| Crystal | System | Functional | Remark | Result |
|---|---|---|---|---|
| EtSH adsorbed on bare θ-TaN(0001), ending in Ta | molecular adsorption, coverage 1.12 nm⁻² | vdW-DF2 | the same calculation in r2SCAN+rVV10 missed its lab check; the surface is metastable, as it has a lower form; at best metastable, as a reacted form is lower in r2SCAN+rVV10 | energy of adsorption, negative when adsorption is favorable -1.45 eV |
| HF adsorbed on fluorinated hexagonal La2O3(0001), with 15.0 F per nm² | molecular adsorption, coverage 0.83 nm⁻² | r2SCAN+rVV10 | not checked against measurements; one of several forms of this termination; the surface is metastable, as it has a lower form | energy of adsorption, negative when adsorption is favorable -0.67 eV |
| Hf(NEt2)4 adsorbed on hydroxylated α-Al2O3(0001), with 15.3 bridging OH per nm² | molecular adsorption, coverage 0.73 nm⁻² | HSE06-D3//r2SCAN+rVV10 | not checked against measurements | energy of adsorption, negative when adsorption is favorable -1.41 eV |
| CO2 adsorbed on hydroxylated monoclinic HfO2(-111), with 2.3 terminal OH and 2.3 bridging OH per nm² | coverage 0.76 per nm², intact | RPBE-D3//r2SCAN+rVV10 | not checked against measurements; at best metastable, as a reacted form is lower in r2SCAN+rVV10 | energy of adsorption, negative when adsorption is favorable -0.17 eV |
| Co(tmeda)Cl2 adsorbed on Co/Si-terminated CoSi(100) | tmeda: tetramethylethylenediamine | optB88-vdW//rev-vdW-DF2 | the same calculation in rev-vdW-DF2 missed its lab check | E_ad (negative = bound) -3.66 eV; E_f [Co(s)/CH4(g)/NH3(g)/HCl(g)/H2(g) references] 1.17 eV |
| SiH3F on Si-terminated tetragonal MoSi2(112) | - | optB88-vdW//rev-vdW-DF2 | the same calculation in rev-vdW-DF2 missed its lab check | E_ad (negative = bound) -0.33 eV; formation energy E_f with respect to gaseous HF, SiH4 and H2 -1.49 eV |
| H2 adsorbed on Rh(111) precovered with 2.5 acac per nm² | 1.57 nm² cell, acac: acetylacetonate | r2SCAN+rVV10//rev-vdW-DF2 | the same calculation in rev-vdW-DF2 missed its lab check on clean surfaces; the slab's lower magnetic state isn't used | E_ad (negative = bound) -0.52 eV |
| B2H6 adsorbed on germanium (100)-(2×1) terminated with one H per dimer atom | molecular adsorption, coverage 0.78 nm⁻² | rev-vdW-DF2//r2SCAN+rVV10 | not checked against measurements | energy of adsorption, negative when adsorption is favorable -0.20 eV |
| V(NMe2)4 adsorbed on α-cristobalite SiO2(101) with 4.9 single silanols per nm² | molecular adsorption, coverage 0.61 nm⁻² | rev-vdW-DF2//r2SCAN+rVV10 | the same calculation in r2SCAN+rVV10 missed its lab check; at best metastable, as a reacted form is lower in r2SCAN+rVV10 | energy of adsorption, negative when adsorption is favorable -0.87 eV |
| NMe3 adsorbed on Ru(0001), with a full layer of H in fcc hollows | molecular adsorption, coverage 0.99 nm⁻² | rev-vdW-DF2 | not checked against measurements | energy of adsorption, negative when adsorption is favorable -0.61 eV |
| WF6 adsorbed on bare bixbyite Y2O3(111) | coverage 0.52 per nm², intact | rev-vdW-DF2//r2SCAN+rVV10 | not checked against measurements | energy of adsorption, negative when adsorption is favorable -2.74 eV |
| AlMe2Cl adsorbed on AlN(0001), with NH2 on three in four of the top Al atoms and NH3 on the rest | molecular adsorption, coverage 1.00 nm⁻² | HSE06-D3//r2SCAN+rVV10 | not checked against measurements; the slab has an unscreened polarization field; counts from the monomer, though the vapour can be largely dimers | energy of adsorption, negative when adsorption is favorable -1.47 eV |
| adsorbed C2H6 on Si–Ti-terminated C54-TiSi2(131) (lattice constants ordered a < b < c) | - | rev-vdW-DF2 | this method missed its lab check | E_ad (negative = bound) -0.59 eV; ΔE_form (ref. CH4(g) and H2(g)) 0.13 eV |
| AlHI2/Al3Sc(111) with mixed Al/Sc termination | - | r2SCAN+rVV10//rev-vdW-DF2 | the same calculation in rev-vdW-DF2 missed its lab check; some starts fell apart, so it may be short-lived | E_ad (negative = bound) -2.29 eV; ΔE_f (vs. Al(s), HI(g), H2(g)) -3.74 eV |
| CoCp2 adsorbed on Si(100)-(2×1), with one OH and one H on each dimer, and every OH on the same side of the row | coverage 0.85 per nm², intact | rev-vdW-DF2//r2SCAN+rVV10 | not checked against measurements; the gap nearly closes, so it's sensitive to the cell and method | energy of adsorption, negative when adsorption is favorable -0.60 eV |
| TiCl4 adsorbed on chlorinated rutile TiO2(110), with 2.6 terminal Cl and 2.6 bridging Cl per nm² | coverage 0.87 per nm², intact | ωB97M-V//r2SCAN+rVV10 | not checked against measurements; depends on the slab's thickness | energy of adsorption, negative when adsorption is favorable -0.69 eV |